{"compound": "MgIn2GeO6", "space_group": "P-6m2", "system": "external pressure of 6 GPa", "method": "HSE06@PBE", "calculated Eg^dir [eV]": 2.080}
{"compound": "FeAs2", "space_group": "Pnnm", "system": "on the lattice of RuAs2", "method": "GW (G₀W₀@PBE)", "remark": "doubtful: the step to a band edge, which was taken from another method's bands, may not hold here", "calculated Eg^dir [eV]": 0.488}